Calculations on Sn on Zn's site near the interface of amorphous Al2O3 on amorphous InGaZn4O7 (2.3 Å into the amorphous InGaZn4O7 from interface 1) with TASK (remark: one site in one model; shallow levels aren't counted) yield a stable charge across the gap of amorphous InGaZn4O7 of 2 e.
Calculations on V_O + 2 H near the a-HfO<sub>2</sub>/a-InGaZn<sub>4</sub>O<sub>7</sub> interface (6.7 Å into the amorphous InGaZn4O7 from interface 1) with HSE06 hybrid DFT (remark: one site in one model; shallow levels aren't counted; the passivant doesn't stay bonded at the defect; includes a wider rearrangement of the stack) yield a stable charge across the gap of amorphous InGaZn4O7 of 4 e.